Computed values

Compound & Case & Functional & Remark & Base-10 logarithm of the uptake rate on Cu(111) relative to ZrO$_{2}$ at 150 °C & Base-10 logarithm of the uptake rate on Cu(111) relative to ZrO$_{2}$ at 250 °C & Base-10 logarithm of the uptake rate on Cu(111) relative to ZrO$_{2}$ at 350 °C \\
\hline
clean Cu(111) vs. hydroxylated m-ZrO$_{2}$($\bar{1}$11) with 4.5 bridging OH/nm² & initial uptake of tetrakis(dimethylamido)zirconium with no inhibitor, precursor at 10 Pa & transition-state theory on r²SCAN+rVV10 (no better than guessing on published processes) & this method missed its lab check on sticking probabilities; first steps on ideal surfaces, not a film's selectivity; this approach missed its lab check on selectivity; uptake on Cu(111) may be too high; uptake on ZrO2 may be too high & 0.0 & 0.0 & 0.0 \\